Formula; Space group; observed; Method; Remark; Result
Ca2NCl; R-3m; -; DFT (r2SCAN); -; ΔE_f -1.8 eV/atom
CaO6SnTi2(011); Amm2, no. 38; -; DFT (r2SCAN); may be polar; surface energy σ 1.1 J/m²
ilmenite NaNbO3; -; NaNbO3 (Pbcm): bulk modulus = 157.5 GPa (298 K); DFT (r2SCAN); -; bulk elastic modulus 87 GPa
I6IrV; P-31m, no. 162; -; r2SCAN+D4; the magnetic order is undecided; "largest site-resolved magnetic moment 1.93 Bohr magnetons; net magnetization 0.00 T; magnetic energy difference ΔE = E_other − E_FM (lowest-energy other order) -1 meV per magnetic atom"
N2SrZr; R-3m, no. 166; -; DFT (r2SCAN); -; ΔE_f -1.6 eV/atom
B20 AuBe; -; -; DFT (r2SCAN); -; ΔE_f -0.1 eV/atom
B6Ca7O18Zr; R-3, no. 148; -; DFT (r2SCAN); -; ΔE_f -3.1 eV/atom
BO3Y; Pnma, no. 62; -; hybrid DFT (HSE06); -; "calculated minimum vertical gap between the valence and conduction bands 6.56 eV; density 4.59 g/cc; energy above the lowest-energy combination of other phases 83 meV per atom"